We ran harmonic transition-state theory on RPBE//rev-vdW-DF2 on the dissociation of HCN* into CH* and N* on the Si-terminated NbSi₂(101̄2) surface precovered with 3.9 Si atoms/nm² (supercell area of 1.53 nm²) (remark: the surface itself rearranges; an adsorbed state may be short-lived; the search may have missed a lower arrangement of the layer) and found that its log10(k_rev/s⁻¹) at 300 °C, per site at unit coverages is -5.5.
We ran harmonic transition-state theory on optB88-vdW//rev-vdW-DF2 on the cyclo[CH(SiI₂)CHCHCHCH]* → cyclo[CH(SiI)CHCHCHCH]* + I* step on NiSi(010) (mixed Ni/Si termination, axes b < a < c) (remark: the same calculation in rev-vdW-DF2 missed its lab check on barriers) and found that its log10(k_rev/s⁻¹) at 300 °C, per site at unit coverages is 9.1.
When the reaction SiH₃Cl* → SiH₂Cl* + H* on Ni-terminated δ-Ni₂Si(100) (axes b < a < c) precovered with 2.9 PF₃ per nm² (supercell area of 1.05 nm²) is calculated with harmonic transition-state theory on optB88-vdW//rev-vdW-DF2 (remark: the same calculation in rev-vdW-DF2 missed its lab check on clean surfaces' barriers; the layer rearranges into a higher form than its reference, and a lower one may exist), the log10(k_rev/s⁻¹) at 300 °C, per site at unit coverages is 11.0.
When the dissociation of adsorbed SiHCl₃ into adsorbed SiHCl₂ and Cl on Co/Si-terminated CoSi(100) with 20.5 preadsorbed Co atoms per nm² (supercell area of 1.17 nm²) is calculated with harmonic transition-state theory on RPBE//rev-vdW-DF2 (remark: an adsorbed state may be short-lived; further bonds break past the saddle), the log10(k_rev/s⁻¹) at 300 °C, per site at unit coverages is -9.3.
We ran harmonic transition-state theory on r2SCAN+rVV10//rev-vdW-DF2 on the reaction O3* → O2* + O* on Rh(111) precovered with 9.9 CO per nm² (1.01 nm² cell) (remark: the same calculation in rev-vdW-DF2 missed its lab check on clean surfaces' barriers; the slab's lower magnetic state isn't used) and found that its log10(k_rev/s⁻¹) at 300 °C, per site at unit coverages is -5.0 and its log10 of the reactive sticking coefficient at 300 °C, neglecting site blocking by the layer is 0.0.
When the reaction SiH₂I₂* → SiH₂I* + I* on Ru/Si-terminated CsCl-type RuSi(110) precovered with 7.2 Cl per nm² (supercell area of 0.97 nm²) is calculated with harmonic transition-state theory on optB88-vdW//rev-vdW-DF2 (remark: the same calculation in rev-vdW-DF2 missed its lab check on clean surfaces' barriers; the layer rearranges into a higher form than its reference, and a lower one may exist; the surface itself rearranges; only an estimate, as no saddle converged), the log10(k_rev/s⁻¹) at 300 °C, per site at unit coverages is 5.3.
We ran harmonic transition-state theory on r2SCAN+rVV10//rev-vdW-DF2 on O₂* splitting into 2 O* on Ru(101̄5) precovered with 1.2 dmbd per nm² (1.69 nm² cell, dmbd: 2,3-dimethylbutadiene) (remark: the same calculation in rev-vdW-DF2 missed its lab check on clean surfaces' barriers) and found that its log10(k_rev/s⁻¹) at 300 °C, per site at unit coverages is -21.4.
When the reaction SiH2Cl2* → SiHCl2* + H* on Si-terminated IrSi(011) (axes b < a < c) precovered with 5.1 F per nm² (1.57 nm² cell) is calculated with harmonic transition-state theory on optB88-vdW//rev-vdW-DF2 (remark: the same calculation in rev-vdW-DF2 missed its lab check on clean surfaces' barriers), the log10(k_rev/s⁻¹) at 300 °C, per site at unit coverages is 1.9.
When the splitting of surface-bound CH₃CH₂OH into surface-bound CH₃CH₂O and one H adatom on Mo(110) with C6H5C2H5 preadsorbed at an areal density of 1.7 nm⁻² (1.75 nm² cell, PhEt: ethylbenzene) is calculated with harmonic transition-state theory on RPBE//rev-vdW-DF2 (remark: the search may have missed a lower arrangement of the layer), the log10(k_rev/s⁻¹) at 300 °C, per site at unit coverages is -0.8.
We ran harmonic transition-state theory on optB88-vdW//rev-vdW-DF2 on MoCl* → Mo* + Cl* on Mo₃Si(110), Si termination, O precoverage 5.9 nm⁻² (supercell area of 1.35 nm²) (remark: the same calculation in rev-vdW-DF2 missed its lab check on clean surfaces' barriers; the layer rearranges into a higher form than its reference, and a lower one may exist; the barrier may be too high, as the path starts above the reactants' lowest state) and found that its log10(k_rev/s⁻¹) at 300 °C, per site at unit coverages is 8.5.
When the reaction Al(CH3)3* → Al(CH3)2* + CH3* on Al-terminated Al3Ti(110) precovered with 15.0 F per nm² (1.4 nm² cell) is calculated with harmonic transition-state theory on optB88-vdW//rev-vdW-DF2 (remark: the same calculation in rev-vdW-DF2 missed its lab check on clean surfaces' barriers; the surface itself rearranges; the layer rearranges into a lower form than its reference; the layer has a lower arrangement that the search missed; the saddle has no imaginary mode on a rigid slab; may include a further rebuilding of the surface; the saddle is mainly another motion than the bond's breaking), the log10(k_rev/s⁻¹) at 300 °C, per site at unit coverages is -6.9.
When the reaction HfI4* + SiCl3* → HfI3* + SiCl3I* on Si-terminated HfSi(210) (axes b < c < a) is calculated with harmonic transition-state theory on r2SCAN+rVV10//rev-vdW-DF2 (remark: the same calculation in rev-vdW-DF2 missed its lab check on barriers; an adsorbate has partly split; close to its periodic image, so may depend on the cell's size; the barrier may be too low, as DFT didn't follow the whole path; a much lower path may exist), the log10(k_rev/s⁻¹) at 300 °C, per site at unit coverages is 5.3.